First-principles data

* ordered Sn<sub>0.5</sub>Ge<sub>0.5</sub>O<sub>2</sub> (Cmmm, orthorhombic), +2.25% shear strain between [100] and [001]: HSE06@PBE calculated minimum direct energy gap 2.770 eV
* Ge3Si5 (Cm), +2% uniaxial strain along [100]: GGA-PBEsol calculated minimum direct energy gap 0.709 eV
* ordered Mg<sub>0.4</sub>Zn<sub>0.6</sub>S (R3m, rhombohedral), +3% biaxial strain in the (0001) plane: GGA-PBE calculated minimum direct energy gap 2.125 eV
* TiSiO4 (P2): r²SCANh calculated minimum direct energy gap 5.207 eV
* In<sub>2</sub>GeSiO<sub>7</sub> (Cm, monoclinic), -3% biaxial strain in the (001) plane, other dimensions held: HSE06@PBE calculated minimum direct energy gap 4.819 eV
* Ge<sub>3</sub>Br<sub>2</sub>I<sub>4</sub> (P-3m1, trigonal), -2% biaxial strain in the (0001) plane: HSE06@PBE calculated minimum direct energy gap 1.872 eV
* BVO<sub>4</sub> (I-4, tetragonal), at 2 GPa: GGA-PBE calculated minimum direct energy gap 2.876 eV
* Rb<sub>4</sub>ZrSe<sub>4</sub> (P-43m, cubic): HSE calculated minimum direct energy gap 3.701 eV
* InGa<sub>4</sub>AlN<sub>6</sub> (P3m1, trigonal), -2% uniaxial strain along [0001]: GGA-PBEsol calculated minimum direct energy gap 1.181 eV
* Ba<sub>2</sub>TiSnO<sub>6</sub> (P4/mmm, tetragonal), -2.25% biaxial strain in the (110) plane, other dimensions held: GGA-PBEsol calculated minimum direct energy gap 2.039 eV
* S (P3221), +0.75% biaxial strain in the (0001) plane: HSE06@PBE calculated minimum direct energy gap 3.141 eV
* rocksalt CaS (Fm-3m, cubic): GW (G₀W₀@PBE) calculated minimum direct energy gap 5.066 eV; vs measured: smallest direct gap 5.34 eV (NaCl structure, 2 K, at X)